Simulation summary

* TiVO4 in P-421m: MACE-MPA-0 (machine-learned potential) ΔE vs. I41md order -1.328 meV per atom
* WSiO₄ in I4₁md, no. 109, Imm2 ordered phase: DFT-r2SCAN (remark: doubtful: a label or description may not fit the structure that was computed) ΔE vs. I41md order -0.005 meV per atom
* ZrSnO₄ in P4̄2₁m, no. 113: rigid-ion Morse (force field) ΔE vs. I41md order -1.760 meV per atom
* PtAlO₄ in Cmmm, no. 65: PET-OMAD-S (machine-learned potential) ΔE vs. I41md order 28.30 meV per atom